Q: What does LDA give for Pd3Au5 [P4mm]?
A: The D(E) averaged from about 0.2 eV below to about 0.2 eV above EF is 0.588 states/eV per atom.

Q: What does r2SCAN give for Pb2Si3C3Sn2 [R3m, #160]?
A: The D(E) averaged from about 0.2 eV below to about 0.2 eV above EF is 0.324 states/eV per atom.